First-principles data

With r²SCAN, we obtain for Mg on Zr's site in monoclinic ZrO2 [P21/c] (net spin 0 μB at charge 0 and 1 μB at charge -1) (remark: one charge is never the lowest (negative U); one vibration describes it poorly; from an extrapolated curve; such values missed their lab check) a Huang–Rhys factor in charge state 0, starting from the geometry of charge state -1 of 23 and a Huang–Rhys factor in charge state -1, starting from the geometry of charge state 0 of 110.